DFT results

Within PBE, the (010) surface plane of NbTa<sub>2</sub>C<sub>3</sub> (Immm, no. 71) (9.0 Å thin film) is found to have a vacuum work function of 3.5 eV.
The neutral N vacancy (V<sub>N</sub>) (site 1 of 6) in Nb<sub>2</sub>ZrHf<sub>3</sub>N<sub>6</sub> (P3m1, no. 156) (36-atom simulation cell) was studied in PBE, where its average nearest-neighbor outward relaxation at the defect site equals 0.038 angstrom and its largest displacement of a host atom equals 0.087 angstrom.
Bi<sub>4</sub>Sb<sub>2</sub>STe<sub>8</sub> (C2/m, no. 12) was studied in PBE (remark: doubtful: the gap is so narrow that the bands may be inverted), where its effective mass of electrons equals 0.09 m₀.
Within PBE, Ta<sub>2</sub>Si (I4/mcm, no. 140) is found to have a DOS within ~0.2 eV of E<sub>F</sub> of 0.557 states/eV per atom.
KNaInAl (I-4m2) was studied in PBEsol, where its average volume per atom equals 25 Å³ per atom.
Within CHGNet 0.3.0 (machine-learned potential), the (110) surface of Mg3ZnO4 (P4/mmm) (10.6 Å film) is found to have a γ<sub>surf</sub> of 0.7 J/m2.
Within PBE, the (100) surface of TiVO4 (Cmmm) (9.8 Å film) is found to have a γ<sub>surf</sub> of 0.5 J/m2.
As substituting for Si in C40 NbSi2 (P6422) (5.56% As) was studied in PBEsol, where its DOS within ~0.4 eV of E<sub>F</sub> equals 0.329 states/eV per atom.
Co<sub>3</sub>Ru<sub>2</sub>Si<sub>5</sub> (P4/mmm, no. 123) was studied in PBEsol, where its lattice parameter along the a axis equals 2.865 angstrom, its lattice parameter c equals 13.65 angstrom, its density ρ equals 7.697 g/cm³, its ⟨d<sub>NN</sub>⟩ equals 2.424 angstrom and its minimum atomic pair distance r<sub>min</sub> equals 2.403 angstrom.
A two-dimensional crystal of VOBr (Pmmn, no. 59) (2 ML) was studied in PBE+D3(BJ), where its magnetic moment per atom equals 0.7 μB per atom.
Within HSEsol, the (11-20) surface plane of ZnHgSeTe (R3m, no. 160) (6.5 Å thin film) is found to have an EA of 4.2 eV.
The (001) surface plane of ZrHf<sub>2</sub>C<sub>3</sub> (Immm, no. 71) (4.9 Å thin film) was studied in PBE (remark: doubtful: it includes the strain energy of another functional's geometry), where its γ<sub>surf</sub> equals 3.8 J/m2.
The (100) surface plane of W<sub>3</sub>Ge<sub>2</sub>Si<sub>4</sub> (C2/m, no. 12) (17.8 Å thin film) was studied in PBE, where its vacuum work function equals 4.6 eV.
Li2TaNbO6 (C2) was studied in SevenNet-l3i5 (machine-learned potential), where its average volume per atom equals 13 Å³ per atom.
Within PBEsol, Ni<sub>2</sub>Fe<sub>3</sub> (C2/m, no. 12) (remark: doubtful: it includes the strain energy of another functional's geometry) is found to have an E<sub>f</sub> of 0.0 eV atom⁻¹.
The neutral Mo vacancy (V<sub>Mo</sub>) in MoNb<sub>3</sub>N<sub>4</sub> (Pmm2, no. 25) (32-atom supercell, referenced to the pure elements) was studied in SevenNet-0 (machine-learned potential), where its E<sub>form</sub> equals 0.4 eV.
A Fe atom occupying a W lattice site (Fe<sub>W</sub>) (next to 6 S) in a sheet of MoW<sub>2</sub>S<sub>4</sub>Se<sub>2</sub> (doped with 16.7% iron) was studied in r2SCAN, where its total magnetic moment per cell equals 2 μB and its maximum local spin moment equals 1.552 μB.
Within SevenNet-l3i5 (machine-learned potential), CoNiPtSi6 (Imm2) is found to have a Voigt–Reuss–Hill shear modulus of 24.63 GPa, a polycrystalline Young's modulus (Hill) of 70.06 GPa, a largest normal-mode wavenumber at the simulation cell's Brillouin-zone center of 360.8 cm⁻¹ and an enthalpy of mixing ΔH<sub>mix</sub> from the Immm end members CoNi<sub>2</sub>Si<sub>6</sub> and CoPt<sub>2</sub>Si<sub>6</sub> of 11.20 meV/atom.
Within HSEsol, the (110) surface plane of NiPtK<sub>4</sub>H<sub>4</sub> (P4/mmm, no. 123) (5.7 Å thin film) is found to have a calculated minimum direct band gap of 1.240 eV.
The (001) surface plane of NaCl-type NaBr (15.1 Å thin film) was studied in PBE, where its ionization potential equals 6.4 eV.
The (010) surface plane of IrRhO<sub>4</sub> (Cmmm, no. 65) (12.9 Å thin film) was studied in PBE, where its DOS within ~0.2 eV of E<sub>F</sub> equals 0.683 states/eV per atom.
ordered Cs<sub>0.75</sub>Rb<sub>0.25</sub>H (Pm-3m, no. 221) was studied in PW91, where its calculated energy band gap equals 1.8 eV.
The (11-20) surface plane of ZrMg (R-3m, no. 166) (10.6 Å thin film) was studied in LDA, where its calculated energy band gap equals 0.0 eV.
Zr substituting for Y in Y2ZnSe4 (Fd-3m) (25% Zr) was studied in LDA (remark: doubtful), where its total magnetic moment per cell equals 0.375 μB and its maximum local spin moment equals 0.235 μB.